DFT results

Compound & System & Theory & Remark & non-dissociative adsorption energy (negative if bound) [eV] \\
\hline
OH-terminated amorphous SiO2 (4.1 OH nm⁻²) & tetrakis(dimethylamido)titanium adsorbed, 1.45 nm² of surface per supercell & r2SCAN+rVV10 & not checked against measurements; one patch of a glass that a learned potential made; the slab has a lower form & -1.29 \\